LaPdSi$_2$ (lanthanum palladium silicide) [Cmcm, #63], +2.25% biaxial strain in the (001) plane, other dimensions held
functional: DFT (PBEsol)
DOS within ~0.2 eV of E$_F$: 0.430 states/eV per atom
strain-induced change in total energy: 14.85 meV/atom
mean biaxial stress (tension positive): 5.232 GPa

BeSe$_2$ (beryllium selenide) [P6$_3$/mmc, #194], at 2 GPa
functional: DFT (PBEsol)
DOS within ~0.2 eV of E$_F$: 0.182 states/eV per atom
ΔH relative to Pnnm: 89.95 meV/atom

CdY intermetallic [Pm-3m, #221], on the lattice of ZnY
functional: DFT (PBEsol)
DOS within ~0.2 eV of E$_F$: 1.307 states/eV per atom
mean Fermi speed: 2.555 10⁵ m/s
polycrystalline shear modulus in the Voigt-Reuss-Hill approximation: 32.93 GPa
isotropic Young's modulus in the Voigt–Reuss–Hill (VRH) scheme: 89.82 GPa
second-order elastic constant C$_{11}$: 125.1 GPa
second-order elastic constant C$_{12}$: 102.6 GPa

Zn$_4$GeSb$_3$ [Pm-3m, #221], on the lattice of Au4GeSb3
functional: HSE06 hybrid DFT
DOS within ~0.2 eV of E$_F$: 0.374 states/eV per atom

HfTi2Ga4 [Immm], at 8 GPa
functional: DFT (PBEsol)
DOS within ~0.2 eV of E$_F$: 0.423 states/eV per atom

MoCu5 [Cmmm], on the lattice of MoIr5
functional: DFT-LDA
DOS within ~0.2 eV of E$_F$: 1.140 states/eV per atom

Nb$_6$AgAu$_3$ intermetallic [Amm2, #38]
functional: r2SCAN+SOC
DOS within ~0.2 eV of E$_F$: 0.658 states/eV per atom

Zr3Ga4 [Immm]
functional: optB88-vdW
DOS within ~0.2 eV of E$_F$: 0.462 states/eV per atom

Hg$_7$In intermetallic [Fm-3m, #225]
functional: rVV10
DOS within ~0.2 eV of E$_F$: 0.202 states/eV per atom

NiCu$_3$InBi intermetallic [P3m1, #156]
functional: revTPSS
DOS within ~0.2 eV of E$_F$: 0.426 states/eV per atom

ScRhSnAl$_4$ intermetallic [P4/mmm, #123]
functional: DFT (PBEsol)
DOS within ~0.2 eV of E$_F$: 0.340 states/eV per atom
polycrystalline shear modulus in the Voigt-Reuss-Hill approximation: 49.50 GPa
isotropic Young's modulus in the Voigt–Reuss–Hill (VRH) scheme: 128.1 GPa
second-order elastic constant C$_{11}$: 194.2 GPa
second-order elastic constant C$_{12}$: 51.83 GPa
second-order elastic constant C$_{13}$: 62.09 GPa

AgMnS2 [R3m]
functional: SCAN
DOS within ~0.2 eV of E$_F$: 0.329 states/eV per atom
mean Fermi speed: 3.067 10⁵ m/s

MnFe$_3$ intermetallic [R-3m, #166], +1.2% uniaxial strain along [0001]
functional: DFT (PBEsol)
DOS within ~0.2 eV of E$_F$: 1.217 states/eV per atom
mean Fermi speed: 2.682 10⁵ m/s
spin polarization around the Fermi energy: 50.91 %
largest local magnetic moment (spin contribution): 1.998 μ_B
strain-induced change in total energy: 1.653 meV/atom
uniaxial stress (tension positive): 3.788 GPa

TiCoCu intermetallic [I4mm, #107]
functional: mBEEF
DOS within ~0.2 eV of E$_F$: 0.580 states/eV per atom
mean Fermi speed: 2.852 10⁵ m/s
spin polarization around the Fermi energy: -47.11 %
largest local magnetic moment (spin contribution): 1.212 μ_B

AlRuNi2C [P4/mmm]
functional: DFT (PBEsol)
DOS within ~0.2 eV of E$_F$: 0.495 states/eV per atom
polycrystalline shear modulus in the Voigt-Reuss-Hill approximation: 103.3 GPa
isotropic Young's modulus in the Voigt–Reuss–Hill (VRH) scheme: 271.2 GPa
second-order elastic constant C$_{11}$: 395.1 GPa
second-order elastic constant C$_{12}$: 170.5 GPa
second-order elastic constant C$_{13}$: 129.4 GPa

CuGe$_2$As$_3$ [Imm2, #44]
functional: r2SCAN+SOC
remark: doubtful: the average over energy may be far from the value at the Fermi level itself, and can even change the other way
DOS within ~0.2 eV of E$_F$: 0.090 states/eV per atom